Calculated properties

| compound | symmetry | system | method | RMS displacement of Pb along one axis at 298 K (r2SCAN) [Å] |
|---|---|---|---|---|
| PbLu2S4 | Pnma | element: Pb | r2SCAN, harmonic | 0.159 |